Calculated properties

## WSTe (#160), atomically thin sheet, 2-layer
PBE0@PBE results
calculated band gap: 1.19 eV

## Si5C3Ge2 (#8), neutral Ge-on-Si antisite defect (site 3 of 3), 30 atoms per supercell
r²SCAN results
density of states N(E) averaged over approximately EF ± 0.4 eV: 0.144 states/eV per atom

## Sn4Ge3 (#12), (110) facet, slab thickness = 8.0 Å
PBEsol results
E_surf: 0.49 J/m^2

## Ca3BN3 (#123)
PBE0 results
calculated largest eigenvalue gap in the neighborhood of the Fermi level: 2.005 eV
calculated gap between the highest occupied and lowest unoccupied levels: 2.005 eV

## HfZrC2 (Pmmn), neutral Zr vacancy, 32-atom cell
PBE results
density of states N(E) averaged over approximately EF ± 0.4 eV: 0.258 states/eV per atom

## monoclinic aluminum orthoniobate
PBEsol results
calculated band gap: 3.57 eV

## ZrTaAlC (P-3m1)
PET-OMAD-S (machine-learned potential) results
Hill shear modulus: 93.30 GPa
E_VRH: 230.1 GPa
elastic tensor component C11: 253.5 GPa
elastic tensor component C12: 76.29 GPa
elastic tensor component C13: 94.44 GPa
elastic tensor component C33: 255.8 GPa

## Al3CuTi (#156), (11-20) facet, slab thickness = 6.2 Å
PBEsol results
E_surf: 1.46 J/m^2

## Sr2CN2Cl2 (C2/m), (010) surface, 4.2 Å film
revPBE+D3(BJ) results
remark: doubtful: it includes the strain energy of another functional's geometry
E_surf: 0.54 J/m^2

## Cu3AgO2 (#166)
r²SCAN results
cell parameter a: 5.670 Å
lattice parameter c: 9.127 Å

## MgLi2 (#63), Pb atom occupying a Mg lattice site, substituted fraction x = 1/12
PBE+D3(BJ) results
density of states N(E) averaged over approximately EF ± 0.4 eV: 0.448 states/eV per atom

## SnGeO4 (#65), (100) facet, slab thickness = 12.9 Å
HSE06@PBE results
calculated band gap: 2.34 eV